La<sub>4</sub>RuGe (space group No. 15)
functional: DFT (r2SCAN)
La-5d N(E<sub>F</sub>) per eV per La atom: 0.71
La-4f N(E<sub>F</sub>) per eV per La atom: 0.068
Ru-4d N(E<sub>F</sub>) per eV per Ru atom: 0.31
Ge-4s N(E<sub>F</sub>) per eV per Ge atom: 0.030
Ge-4p N(E<sub>F</sub>) per eV per Ge atom: 0.20

Ti<sub>4</sub>Nb<sub>3</sub>Al<sub>9</sub> (space group No. 123)
functional: DFT (r2SCAN)
Ti-3d N(E<sub>F</sub>) per eV per Ti atom: 1.17
Nb-4d N(E<sub>F</sub>) per eV per Nb atom: 0.80
Al-3p N(E<sub>F</sub>) per eV per Al atom: 0.17

Yb<sub>4</sub>As<sub>2</sub>O (space group No. 139)
functional: DFT (r2SCAN)
Yb-5d N(E<sub>F</sub>) per eV per Yb atom: 0.025
Yb-4f N(E<sub>F</sub>) per eV per Yb atom: 0.20
As-4s N(E<sub>F</sub>) per eV per As atom: 0.002
As-4p N(E<sub>F</sub>) per eV per As atom: 0.024
O-2p N(E<sub>F</sub>) per eV per O atom: 0.019

YAgSn (space group No. 186)
functional: DFT (r2SCAN)
Y-4d N(E<sub>F</sub>) per eV per Y atom: 0.24
Ag-4d N(E<sub>F</sub>) per eV per Ag atom: 0.024
Sn-5s N(E<sub>F</sub>) per eV per Sn atom: 0.003
Sn-5p N(E<sub>F</sub>) per eV per Sn atom: 0.071